Computed values

Within r2SCAN meta-GGA, monoclinic VBiO4 in C2/c is found to have a ΔH_f of -2.12 eV per atom. BaCa2P2 in P-3m1 (+1.5% uniaxial strain along [11-20]) was studied in DFT (PBEsol), where its total (electronic + ionic) dielectric constant equals 16.2. tetragonal Co₃Rh₃MoTi in P4̄m2, no. 115 was studied in r2SCAN-L, where its mean density of states in a window of roughly ±0.2 eV centred on E_F equals 0.751 states/eV per atom. ε-dititanium nitride in P4₂/mnm, no. 136 (uniaxially strained by +1.5% along [110], zero transverse strain) was studied in r2SCAN meta-GGA (remark: without LO-TO splitting), where its top zone-centre optical mode equals 634 1/cm. Within r2SCAN meta-GGA, monoclinic Bi₂Mg₂S₄IBr in Cm, no. 8 is found to have a V/N of 25.1 A^3/atom. Within DFT (PBEsol), ZrHfN2 in Pmma is found to have a ΔH_f of -1.87 eV per atom. cubic HfSr₆O₈ in Fm3̄m, no. 225 was studied in r2SCAN meta-GGA, where its lowest ω_opt(Γ) (< 0 if imaginary) equals 70.37 1/cm. Within r2SCAN meta-GGA, trigonal IrLiS₂ in P3̄m1, no. 164 is found to have a V/N of 15.9 A^3/atom. β-gallium(III) nitride was studied in PBE0, where its calculated band gap E_g equals 3.67 eV. As measured, GaN (F-43m) has a band gap of 3.27 eV (zincblende, direct). Within DFT (PBEsol), trigonal Ti₂VSiC₄ in P3m1, no. 156 (remark: without LO-TO splitting) is found to have a top zone-centre optical mode of 775 1/cm. Within DFT (PBEsol), orthorhombic Nb₃HfN₄ in Pmmm, no. 47 (remark: without LO-TO splitting) is found to have a top zone-centre optical mode of 586 1/cm. Within DFT (PBEsol), tetragonal LaMg₄ in I4/m, no. 87 is found to have a ρ(300 K) of 46.9 micro-ohm cm. orthorhombic Co₃Sr₂O₅ in Immm, no. 71 was studied in PET-OMat-S (machine-learned potential) (remark: without LO-TO splitting), where its top zone-centre optical mode equals 554 1/cm. orthorhombic PdSr₃Ba₂ in Immm, no. 71 was studied in DFT (PBEsol), where its lowest ω_opt(Γ) (< 0 if imaginary) equals 29.90 1/cm. trigonal Sn₂ZrS₂Se₄ in P3m1, no. 156 (uniaxial strain ∥ [0001]: -1.2%) was studied in MACE-MPA-0+D3(BJ) (machine-learned potential), where its E_strain equals 0.363 meV atom⁻¹ and its axial stress under uniaxial loading (tensile positive) equals -0.406 GPa. rhombohedral Ni₄CaS₈ in R3̄m, no. 166 was studied in DFT-LDA, where its calculated band gap E_g equals 0.00 eV. CsGeSbI6 in P312 (on the lattice of TlGeSbI6) was studied in r2SCAN meta-GGA, where its calculated band gap E_g equals 2.39 eV. zincblende aluminum nitride (uniaxial strain ∥ [001]: +1.5%) was studied in PBEsol on HSE06 bands+SOC, where its directionally averaged electron mobility at 300 K equals 692.8 cm²/Vs, its μ_n (∥ stress, 300 K) equals 776.3 cm²/Vs, its mean electron mobility transverse to the applied stress at 300 K equals 651.1 cm²/Vs, its directionally averaged hole mobility at 300 K equals 35.99 cm²/Vs, its hole mobility parallel to the applied stress at 300 K equals 27.41 cm²/Vs and its average μ_h normal to the stress axis at 300 K equals 40.28 cm²/Vs. In the lab, unstrained AlN (P63mc) shows an electron mobility of 426 cm²/(V s). In the lab, unstrained AlN (wurtzite, P63mc) shows a hole mobility of 14 cm²/(V s) (highest value). Within DFT (PBEsol), hexagonal CoRuTa in P6₃/mmc, no. 194 (uniaxial strain ∥ [0001]: -1.5%) is found to have a V/N of 13.3 A^3/atom. Within r2SCAN meta-GGA, cubic Cu₃Li in Pm3̄m, no. 221 (+1.2% [110]/[001] shear strain) (remark: doubtful) is found to have a Fermi velocity averaged over the Fermi surface of 7.720 10⁵ m/s. rhombohedral TlLaNa₂I₆ in R3, no. 146 (P = 1 GPa) was studied in r2SCAN meta-GGA, where its V/N equals 40.8 A^3/atom. rhombohedral Al₂Ga₄InAs₇ in R3m, no. 160 was studied in r2SCAN meta-GGA (remark: without LO-TO splitting), where its top zone-centre optical mode equals 384 1/cm. Within HISS, tetragonal lithium fluoride in I4/mmm, no. 139 is found to have a calculated band gap E_g of 10.40 eV. In experiments on LiF (Fm-3m), the band gap is 13.7 eV (single crystal, optical absorption). Within DFT (PBEsol), CsKGe2F6 in Pm (remark: without LO-TO splitting) is found to have a top zone-centre optical mode of 541 1/cm. Within sX-LDA, monoclinic SnHfO₄ in P2₁/m, no. 11 is found to have a calculated band gap E_g of 4.35 eV. Within DFT (PBEsol), inverse perovskite InLa₃O is found to have a mean density of states in a window of roughly ±0.2 eV centred on E_F of 0.642 states/eV per atom, a modulus of rigidity (Hill average) of 39.73 GPa, an E_Hill of 101.0 GPa, an elastic stiffness constant C11 of 134.1 GPa, an elastic stiffness constant C12 of 42.99 GPa and an elastic stiffness constant C44 of 36.26 GPa. Within r2SCAN+D3(BJ), post-perovskite magnesium metasilicate is found to have a ΔH_f of -2.94 eV per atom. When MgSiO3 (enstatite (orthorhombic), Pbca) is measured, the formation enthalpy is -1545.6 kJ/mol, or -3.2037 eV/atom (298.15 K). monoclinic Zn₁₀PdCo in C2/m, no. 12 was studied in DFT (PBEsol), where its mean density of states in a window of roughly ±0.4 eV centred on E_F equals 0.340 states/eV per atom. HfV2N in P4/nmm was studied in SevenNet-l3i5 (machine-learned potential), where its V/N equals 13.1 A^3/atom. Within MACE-MPA-0 (machine-learned potential), La4NiIn3 in Pmm2 is found to have a ΔH_f of -0.39 eV per atom. Within HSE06+D3(BJ), hexagonal V₃WS₈ in P6̄m2, no. 187 is found to have a V/N of 16.4 A^3/atom. Within BLYP+D3(BJ), Na2CdGeTe2Se2 in C2 (remark: doubtful: it relaxed to a cell whose proportions differ from the given one's by over 8%) is found to have a conduction-band effective mass of 0.13 m_0.